Mg3Au2Zn2 (110) in #65, film thickness 11.9 Å
functional: PBEsol
N(E) within ~0.2 eV of EF: 0.364 states/eV per atom